Formula, Space group, System, Theory, Result, expt.
Rh2O3(II)-type aluminum oxide, -, -, HSE06, calculated least direct gap 7.50 eV, "Al2O3 (sapphire, R-3c): band gap 9.0 eV"
Mg2 Mn1 N1 Sb1, "P4/mmm, tetragonal", element: Mn, PBEsol+U+V, mean U by linear response 5.88 eV; mean V to the ligands by linear response 0.32 eV; d share of the valence-band top by PBEsol+U+V 6 %, -
Al1 Nb1 O3, "P-6m2, hexagonal", "temperature: 300, grain: 20", r2SCAN, "lattice thermal conductivity in its best direction at 300 K by the Boltzmann equation in r2SCAN 55.36 W/(m K); lattice thermal conductivity in its worst direction at 300 K by the Boltzmann equation in r2SCAN 24.63 W/(m K); ratio of the best direction's lattice thermal conductivity to the worst's at 300 K by the Boltzmann equation in r2SCAN 2.25; mean lattice thermal conductivity with one isotope of each element at 300 K by the Boltzmann equation in r2SCAN 45.17 W/(m K); mean width of the phonons, as a share of their frequency, at 300 K by the Boltzmann equation in r2SCAN 1.1 %; free path beyond which half of the heat is carried at 300 K by the Boltzmann equation in r2SCAN 59.9 nm", -
K3InP2, Ibam, -, r2SCAN+rVV10, density 2.64 g/cm³; energy above competing phases -21 meV/atom; cohesive energy 2.61 eV/atom, "density 2.58 g/cm³ (orthorhombic, X-ray density)"
Li1 Mn3 N1, "Pm-3m, cubic", -, r2SCAN, largest atomic moment 3.24 μB; magnetisation 0.00 T; size of the spin polarisation at Fermi level 0.0 %; lead of parallel spins over the best other order -38 meV per magnetic atom, -
N1 S1 Sc2, "P63/mmc, hexagonal", -, r2SCAN+rVV10, volume 14.2 Å³/atom, -
F6 Li1 Tl2 Y1, "Fm-3m, cubic", -, "HSE06, of the electrons alone, at long wavelengths", birefringence 0.000; refractive index 1.670, -
B2 YbRu, -, -, r2SCAN, magnetic moment 0.00 μB/atom, -